Calculated properties

| Compound | Case | Functional | Shortest ruthenium-ruthenium bond from adsorbate to surface [Å] | Nearest-neighbour C_ads–Ru_surf distance [Å] | Nearest-neighbour O_ads–Ru_surf distance [Å] | max. C-C bond length (adsorbate) [Å] | Ru–C bond distance in the adsorbate [Å] | Ru–O bond distance in the adsorbate [Å] |
|---|---|---|---|---|---|---|---|---|
| RuO(tmm) adsorbed on Ru(10-15) | tmm: trimethylenemethane | rev-vdW-DF2 | 2.51 | 2.12 | 2.06 | 1.47 | 2.25 | 2.01 |